First-principles data

Formula; Symmetry; System; Method; Remark; Result
fergusonite NbO₄Y; C2/c, #15; Re_Y center, 1-in-8 replacement; MVS; -; "total spin moment per cell 1.987 Bohr magnetons; maximum local spin moment 1.699 Bohr magnetons"
B11 TiAu; P4/nmm; Mo substituting for Au, 1 in 16; DFT-PBEsol; -; DOS near E_F (about ±0.4 eV) 0.725 states/eV per atom
B₃Ir (11-20) surface; P-6m2, #187; d_slab = 4.4 Å; SG4; -; DOS near E_F (about ±0.2 eV) 0.451 states/eV per atom
ScW (001) surface; P4/nmm, #129; d_slab = 22.5 Å; SOGGA; doubtful: it includes the strain energy of another functional's geometry; surface energy per unit area 0.88 J m-2
Co₃Hf₂Mn; R-3m, #166; -; DFT-PBEsol; -; mean atomic volume 13.2 Å^3/atom
As₂Zn; I4₁22, #98; Hᵢ⁰ center, supercell of 24 atoms, under zinc-rich conditions; TPSS; doubtful: it includes the strain energy of another functional's geometry; E_f 1.18 eV
Co₃FePd₂ (11-20) surface; P3m1, #156; d_slab = 6.5 Å; DFT (LDA); -; net magnetization 1.46 μB per atom
AsBa₂; Fm-3m, #225; V_Ba⁰ center, periodic cell with 24 atoms; rev-vdW-DF2; -; DOS near E_F (about ±0.4 eV) 0.648 states/eV per atom
IrLa₄SSe₂; P2/m, #10; -; DFT-HSE06; -; DOS near E_F (about ±0.4 eV) 0.454 states/eV per atom
BaMn3As3; P63/m; -; DFT-r2SCAN; doubtful: it relaxed to a cell whose proportions differ from the given one's by over 8%; "elastic stiffness constant C13 15.83 GPa; elastic stiffness constant C33 115.2 GPa; elastic stiffness constant C44 18.48 GPa; maximum local spin moment 3.910 Bohr magnetons; VRH Poisson's ratio 0.293; polycrystalline longitudinal elastic wave velocity v_l 3.565 km s⁻¹"
HfPdZn₄; P6/mmm, #191; Cd_Zn center, 1-in-24 replacement; DFT-PBEsol; -; substitution energy E_sub 0.57 eV
Fe₂NiPt₆; Fmmm, #69; -; DFT-HSE06; -; "DOS near E_F (about ±0.4 eV) 0.332 states/eV per atom; spin polarisation in the vicinity of the Fermi level -23.28 %; maximum local spin moment 3.704 Bohr magnetons"
Ca3Au2AgIn3; P-62m; (10-10) surface, 13.7 Å film; WC; -; work function φ 2.61 eV
AgCa₆Cu₁₄MgZn₂; R3m, #160; -; DFT-PBEsol; -; mean atomic volume 16.3 Å^3/atom
Sr2Mg2AgAu3Zn2; C2; -; optB88-vdW; doubtful: it includes the strain energy of another functional's geometry; mixing enthalpy with respect to Imm2 SrMgAg₂Zn and Imm2 SrMgAu₂Zn -10.9 meV/atom
InI2; Pnna; (001) surface, 16.6 Å film; AM05; -; computed electronic band gap 2.11 eV